First-principles data

According to CCSD(T)//ωB97X-D3(BJ), the gas-phase ion-pair formation e⁻ + SeMe(SMe) → SeMe⁻ + SMe⁺ (rearranged) + e⁻ (remark: not checked against measurements) has a thermodynamic energy threshold E$_{thr}$ at 0 K of 8.52 eV. At the ωB97M-V//ωB97X-D3(BJ) level, the gas-phase ion-pair formation e⁻ + Nb(iPr)Cl4 → Nb(iPr)Cl3⁺ + Cl⁻ + e⁻ (remark: not checked against measurements) shows a thermodynamic energy threshold E$_{thr}$ at 0 K of 6.67 eV. At the CCSD(T)//ωB97X-D3(BJ) level, the gas-phase dissociative ionization e⁻ + VH(NHMe)3 → VH(NHMe)2⁺ + NHMe + 2 e⁻ (remark: not checked against measurements; some of this molecule's thresholds have a large triples correction) shows a thermodynamic energy threshold E$_{thr}$ at 0 K of 10.14 eV. According to B2GP-PLYP-D3(BJ)//ωB97X-D3(BJ), the gas-phase dissociative electron attachment e⁻ + Ru(CO)3(NCMe) → Ru(CO)2(NCMe)⁻ + CO (NCMe: acetonitrile) (remark: not checked against measurements) has a thermodynamic energy threshold E$_{thr}$ at 0 K of 0.37 eV. At the CCSD(T)//ωB97X-D3(BJ) level, the gas-phase electron-impact dissociative ionization WI$_{6}$ + e⁻ → I⁺ + WI$_{5}$ + 2e⁻ (remark: not checked against measurements; some of this molecule's thresholds have a large triples correction; includes a large, rough spin-orbit shift; the neutral has a lower form) shows a thermodynamic energy threshold E$_{thr}$ at 0 K of 10.79 eV. According to PBE0-D3(BJ)//ωB97X-D3(BJ), the gas-phase ion-pair formation e⁻ + HfF(NMe2) → HfF⁻ + NMe2⁺ (rearranged) + e⁻ (remark: not checked against measurements) has a thermodynamic energy threshold E$_{thr}$ at 0 K of 9.49 eV. According to CCSD(T)//ωB97X-D3(BJ), the gas-phase dissociative electron attachment e⁻ + AlCl2(NEt2) → AlCl(NEt2)⁻ + Cl (remark: not checked against measurements) has a thermodynamic energy threshold E$_{thr}$ at 0 K of 3.31 eV. At the B2GP-PLYP-D3(BJ)//ωB97X-D3(BJ) level, the gas-phase dissociative ionization e⁻ + MnCp(C2H4)(CO)2 → MnCp(C2H4)(CO) + CO⁺ + 2 e⁻ (remark: not checked against measurements; the double hybrid and the other functionals disagree; a ground state's spin is unsure; spin-contaminated) shows a thermodynamic energy threshold E$_{thr}$ at 0 K of 16.91 eV. According to CCSD(T)//ωB97X-D3(BJ), the gas-phase dissociative ionization e⁻ + SiMe3(NHtBu) → SiMe3⁺ + NHtBu + 2 e⁻ (remark: not checked against measurements) has a thermodynamic energy threshold E$_{thr}$ at 0 K of 10.66 eV. According to PBE0-D3(BJ)//ωB97X-D3(BJ), the gas-phase dissociative electron attachment e⁻ + MoCl5(OSiMe3) → MoCl5 + OSiMe3⁻ (remark: not checked against measurements) has a thermodynamic energy threshold E$_{thr}$ at 0 K of -0.24 eV. According to ωB97M-V//ωB97X-D3(BJ), the gas-phase electron-impact dissociative ionization YCl$_{2}$(NiPr$_{2}$) + e⁻ → Cl⁺ + YCl(NiPr$_{2}$) + 2e⁻ (remark: not checked against measurements) has a thermodynamic energy threshold E$_{thr}$ at 0 K of 18.53 eV. At the B2GP-PLYP-D3(BJ)//ωB97X-D3(BJ) level, the gas-phase dipolar dissociation LaCl$_{2}$(NiPr$_{2}$) + e⁻ → LaCl$_{2}$⁻ + NiPr$_{2}$⁺ (rearranged) + e⁻ (remark: not checked against measurements) shows a thermodynamic energy threshold E$_{thr}$ at 0 K of 7.20 eV. According to CCSD(T)//ωB97X-D3(BJ), the gas-phase dissociative electron attachment e⁻ + Cu(NEt2) → Cu⁻ + NEt2 (remark: not checked against measurements) has a thermodynamic energy threshold E$_{thr}$ at 0 K of 1.01 eV. At the CCSD(T)//ωB97X-D3(BJ) level, the gas-phase ion-pair formation e⁻ + P(NHMe)3 → P(NHMe)2⁺ + NHMe⁻ + e⁻ (remark: not checked against measurements) shows a thermodynamic energy threshold E$_{thr}$ at 0 K of 8.39 eV. According to B2GP-PLYP-D3(BJ)//ωB97X-D3(BJ), the electron-induced dipolar dissociation of gaseous TaCl$_{4}$(NiPr$_{2}$) into Cl⁻ and TaCl$_{3}$(NiPr$_{2}$)⁺ (remark: not checked against measurements) has a thermodynamic energy threshold E$_{thr}$ at 0 K of 6.31 eV. At the r2SCAN-D4//ωB97X-D3(BJ) level, the gas-phase ion-pair formation e⁻ + TiCl(NMe2) → TiCl⁻ + NMe2⁺ (rearranged) + e⁻ (remark: not checked against measurements) shows a thermodynamic energy threshold E$_{thr}$ at 0 K of 8.61 eV. According to r2SCAN-D4//ωB97X-D3(BJ), the gas-phase dissociative ionization e⁻ + CrO2(OH)(OtBu) → CrO2(OH) + OtBu⁺ (rearranged) + 2 e⁻ (remark: not checked against measurements; the double hybrid and the other functionals disagree) has a thermodynamic energy threshold E$_{thr}$ at 0 K of 9.43 eV. At the ωB97M-V//ωB97X-D3(BJ) level, the gas-phase dissociative ionization e⁻ + Hf(SiH3)(NMe2)3 → Hf(SiH3)(NMe2)2 + NMe2⁺ (rearranged) + 2 e⁻ (remark: not checked against measurements) shows a thermodynamic energy threshold E$_{thr}$ at 0 K of 10.18 eV. According to B2GP-PLYP-D3(BJ)//ωB97X-D3(BJ), the gas-phase dissociative electron attachment e⁻ + ScCl3(py) → ScCl2(py) + Cl⁻ (py: pyridine) (remark: not checked against measurements) has a thermodynamic energy threshold E$_{thr}$ at 0 K of 1.86 eV. At the r2SCAN-D4//ωB97X-D3(BJ) level, the gas-phase dissociative ionization e⁻ + SnCl3(SMe) → SnCl3 + SMe⁺ (rearranged) + 2 e⁻ (remark: not checked against measurements) shows a thermodynamic energy threshold E$_{thr}$ at 0 K of 10.56 eV. At the CCSD(T)//ωB97X-D3(BJ) level, the gas-phase ion-pair formation e⁻ + TiCpBr2 → TiBr2⁺ + Cp⁻ + e⁻ (remark: not checked against measurements; some of this molecule's thresholds have a large triples correction) shows a thermodynamic energy threshold E$_{thr}$ at 0 K of 10.47 eV. At the ωB97M-V//ωB97X-D3(BJ) level, the gas-phase dissociative ionization e⁻ + BMe3(PMe3) → BMe3⁺ + PMe3 + 2 e⁻ (remark: not checked against measurements) shows a thermodynamic energy threshold E$_{thr}$ at 0 K of 10.45 eV. According to CCSD(T)//ωB97X-D3(BJ), the gas-phase dissociative ionization e⁻ + ZrCl4(AsH3) → ZrCl3(AsH3) + Cl⁺ + 2 e⁻ (remark: not checked against measurements) has a thermodynamic energy threshold E$_{thr}$ at 0 K of 17.65 eV. At the r2SCAN-D4//ωB97X-D3(BJ) level, dissociative electron capture by WF$_{5}$(NiPr$_{2}$) in the gas phase giving WF$_{5}$ + NiPr$_{2}$⁻ (remark: not checked against measurements) shows a thermodynamic energy threshold E$_{thr}$ at 0 K of 2.51 eV.